Simulation summary

CoNiSi4 in R-3m | DFT (PBE) | E_f: -0.44 eV per atom
TaSe2 in P63/mmc, neutral O interstitial, 24-atom cell | DFT (PBE) | density of states within about 0.4 eV of the Fermi energy: 0.485 states/eV per atom
LiBGeO4 in I-4, (100) surface, 11.4 Å film | r2SCAN meta-GGA | ionization potential (IP): 7.58 eV
Zn2HgSeTe2 in I-4m2, Al-for-Hg substitution (AlHg), on 1 of 5 sublattice sites | PET-OMat-S (machine-learned potential) | substitution energy: -0.39 eV
NiPd in R-3m | MEAM (force field) | atomic volume: 13.2 A^3/atom
InGaAlAs3 in P3m1 | MACE-MPA-0+D3(BJ) (machine-learned potential) | atomic volume: 24.6 A^3/atom
Sc9Al9S2N16 in P3, two dopants in close proximity | DFT-LDA (remark: doubtful: it includes the strain energy of another functional's geometry) | defect–defect interaction energy (negative if attractive): -1.253 eV
MnBi2Te4 in R-3m, sheet, 2 layers | PBE+D3(BJ) | ionization potential (IP): 4.56 eV
YScTa2O8 in P2 | MACE-MPA-0 (machine-learned potential) | E_f: -3.39 eV per atom
PtMo3Te8 in Pmm2 | DFT (PBE) (remark: doubtful: it includes the strain energy of another functional's geometry) | E_f: -0.17 eV per atom
AlAsN2O in Cc | r²SCAN+D3(BJ)-ATM (remark: doubtful: it includes the strain energy of another functional's geometry) | E_f: -1.00 eV per atom
Si8Ge3C5 in I-4m2 | DFT-LDA | calculated Eg: 0.00 eV
lithium tetrathiophosphate (Li3PS4) in I-42m, neutral Li vacancy (VLi) (site 2 of 2), 32-atom supercell, referenced to the pure elements | r²SCAN+D4 (remark: doubtful: it includes the strain energy of another functional's geometry) | energy of formation: 3.96 eV
ordered Sn0.5Si0.5O2 in Cmmm | r2SCAN meta-GGA | calculated Eg: 3.02 eV
niobium stannide (Nb3Sn), (111) film, around 7 angstroms thick, outermost tin swapped out for gold | DFT (PBEsol) (remark: doubtful) | density of states within about 0.2 eV of the Fermi energy: 1.271 states/eV per atom
Zr2S2SeTe, neutral S vacancy (VS) (site 1 of 2) in a sheet, periodic cell with 36 atoms | DFT (PBE) (remark: doubtful) | E_vac − EF: 4.71 eV